DFT results

r²SCAN run on Bi2Fe [I4/mcm, No. 140] finished: net magnetic moment = 0.0 μB/atom
r2SCAN+DMFT at 600 K, paramagnetic run on Ba6Ni5O15 [R32, No. 155] finished: largest instantaneous local moment along one axis by DMFT = 1.92 μB, paramagnet's largest lasting local moment along one axis by DMFT = 1.88 μB, gap of the paramagnet by DMFT = 1.69 eV